First-principles data

r2SCAN-D4//ωB97X-D3(BJ) run on gaseous GeH3(SiH3), name: (silyl)germane (remark: not checked against measurements; the ion is at best metastable) finished: adiabatic electron affinity = -0.23 eV, anion vertical detachment energy = 1.02 eV
r2SCAN-D4//ωB97X-D3(BJ) run on gaseous AsH2(CF3), name: (trifluoromethyl)arsine (remark: not checked against measurements; the ion is at best metastable) finished: adiabatic electron affinity = -0.12 eV, anion vertical detachment energy = 1.29 eV
B2GP-PLYP-D3(BJ)//ωB97X-D3(BJ) run on gaseous Sn(OH)(dmap), name: (1-dimethylamino-2-propoxo)(hydroxo)tin (remark: not checked against measurements; the ion is at best metastable; a dipole-bound anion wouldn't show in this basis) finished: adiabatic electron affinity (the anion is rearranged) = -0.10 eV
r2SCAN-D4//ωB97X-D3(BJ) run on gaseous HfCp, name: (cyclopentadienyl)hafnium (remark: not checked against measurements; more diffuse functions might bind the anion more) finished: adiabatic electron affinity = 0.54 eV, anion vertical detachment energy = 0.49 eV
ωB97M-V//ωB97X-D3(BJ) run on gaseous TeH, name: tellurium monohydride finished: adiabatic electron affinity = 1.97 eV
r2SCAN-D4//ωB97X-D3(BJ) run on gaseous SiFBr3, name: tribromofluorosilane (remark: not checked against measurements) finished: adiabatic electron affinity = 1.25 eV, anion vertical detachment energy = 2.90 eV
CCSD(T)//ωB97X-D3(BJ) run on gaseous BCl2(NMe2), name: dichloro(dimethylamino)borane (remark: not checked against measurements; the ion is at best metastable; a dipole-bound anion wouldn't show in this basis) finished: adiabatic electron affinity = -0.61 eV
ωB97M-V//ωB97X-D3(BJ) run on gaseous ZrMeCl2, name: dichloro(methyl)zirconium (remark: not checked against measurements; a ground state's spin is unsure) finished: adiabatic electron affinity = 1.09 eV, anion vertical detachment energy = 1.14 eV
r2SCAN-D4//ωB97X-D3(BJ) run on gaseous Mo(NtBu)Br2, name: dibromo(tert-butylimido)molybdenum (remark: not checked against measurements; a ground state's spin is unsure) finished: adiabatic electron affinity = 1.54 eV, anion vertical detachment energy = 2.13 eV
ωB97M-V//ωB97X-D3(BJ) run on gaseous VO2, name: vanadium dioxide (remark: not checked against measurements) finished: adiabatic electron affinity = 1.93 eV
ωB97M-V//ωB97X-D3(BJ) run on gaseous PMe(NHMe), name: methyl(methylamido)phosphorus (remark: not checked against measurements) finished: adiabatic electron affinity = 0.40 eV
B2GP-PLYP-D3(BJ)//ωB97X-D3(BJ) run on gaseous BMe2(OAc), name: (acetato)dimethylborane (remark: not checked against measurements; the ion is at best metastable; a dipole-bound anion wouldn't show in this basis) finished: adiabatic electron affinity = -0.37 eV
r2SCAN-D4//ωB97X-D3(BJ) run on gaseous InMe(NH2), name: amido(methyl)indium (remark: not checked against measurements; a structure keeps a stray imaginary mode) finished: adiabatic electron affinity = 1.41 eV, anion vertical detachment energy = 1.58 eV
ωB97M-V//ωB97X-D3(BJ) run on gaseous CH3SO3 (remark: not checked against measurements) finished: adiabatic electron affinity = 4.38 eV
r2SCAN-D4//ωB97X-D3(BJ) run on gaseous iPr-amd, name: the neutral radical of the N,N'-diisopropylacetamidinato ligand (remark: this method's mean absolute error is over its lab check's limit) finished: adiabatic electron affinity = 1.79 eV
B2GP-PLYP-D3(BJ)//ωB97X-D3(BJ) run on gaseous Hf(NMe2)(OEt), name: (dimethylamido)(ethoxo)hafnium (remark: not checked against measurements; more diffuse functions might bind the anion more) finished: adiabatic electron affinity = 0.01 eV, anion vertical detachment energy = 0.16 eV
PBE0-D3(BJ)//ωB97X-D3(BJ) run on gaseous SF4, name: sulfur tetrafluoride (remark: this method's mean absolute error is over its lab check's limit) finished: adiabatic electron affinity = 1.67 eV
PBE0-D3(BJ)//ωB97X-D3(BJ) run on gaseous RuCp(dmpd), name: (cyclopentadienyl)(2,4-dimethylpentadienyl)ruthenium (remark: not checked against measurements; the ion is at best metastable) finished: adiabatic electron affinity (the anion is rearranged) = -0.49 eV, anion vertical detachment energy (the anion is rearranged) = 1.19 eV
PBE0-D3(BJ)//ωB97X-D3(BJ) run on gaseous TiOF, name: fluorooxotitanium (remark: not checked against measurements; a ground state's spin is unsure) finished: adiabatic electron affinity = 1.45 eV, anion vertical detachment energy = 1.51 eV
CCSD(T)//ωB97X-D3(BJ) run on gaseous Co(O)H2, name: dihydridooxocobalt (remark: not checked against measurements; spin-contaminated; a species has a lower, rearranged form; a ground state's spin is unsure; the neutral has a lower form) finished: adiabatic electron affinity = 2.38 eV
ωB97M-V//ωB97X-D3(BJ) run on gaseous CH3OCH (remark: not checked against measurements; the ion is at best metastable) finished: adiabatic electron affinity = -0.35 eV
ωB97M-V//ωB97X-D3(BJ) run on gaseous ZnMe(SMe2), name: (dimethyl sulfide)(methyl)zinc (remark: not checked against measurements) finished: adiabatic electron affinity (the anion is in loosely held pieces) = 0.85 eV
r2SCAN-D4//ωB97X-D3(BJ) run on gaseous TaOI2, name: diiodooxotantalum (remark: not checked against measurements; a ground state's spin is unsure) finished: adiabatic electron affinity = 1.95 eV
ωB97M-V//ωB97X-D3(BJ) run on gaseous CFBrCF (remark: not checked against measurements) finished: adiabatic electron affinity = 2.63 eV
ωB97M-V//ωB97X-D3(BJ) run on gaseous HfPhCl2, name: dichloro(phenyl)hafnium (remark: not checked against measurements) finished: adiabatic electron affinity = 1.08 eV
r2SCAN-D4//ωB97X-D3(BJ) run on gaseous CH2CN, name: cyanomethyl radical (remark: this method's mean absolute error is over its lab check's limit) finished: adiabatic electron affinity = 1.38 eV
ωB97M-V//ωB97X-D3(BJ) run on gaseous SiH2(dmae), name: (2-dimethylaminoethoxo)dihydridosilicon (remark: not checked against measurements) finished: adiabatic electron affinity = 1.24 eV
ωB97M-V//ωB97X-D3(BJ) run on gaseous SnMe2(SiCl3), name: dimethyl(trichlorosilyl)tin (remark: not checked against measurements) finished: adiabatic electron affinity = 2.63 eV
PBE0-D3(BJ)//ωB97X-D3(BJ) run on gaseous Me-amd, name: the neutral radical of the N,N'-dimethylacetamidinato ligand (remark: this method's mean absolute error is over its lab check's limit) finished: adiabatic electron affinity = 1.57 eV
B2GP-PLYP-D3(BJ)//ωB97X-D3(BJ) run on gaseous Rh(CO)3(NO), name: tricarbonyl(nitrosyl)rhodium (remark: not checked against measurements; the double hybrid and the other functionals disagree; spin-contaminated) finished: adiabatic electron affinity = 0.81 eV
PBE0-D3(BJ)//ωB97X-D3(BJ) run on gaseous ZrH2F, name: fluorodihydridozirconium (remark: not checked against measurements; a ground state's spin is unsure) finished: adiabatic electron affinity = 0.82 eV, anion vertical detachment energy = 0.95 eV
PBE0-D3(BJ)//ωB97X-D3(BJ) run on gaseous SiHFI2, name: fluorodiiodosilane (remark: not checked against measurements) finished: adiabatic electron affinity = 1.26 eV, anion vertical detachment energy = 2.63 eV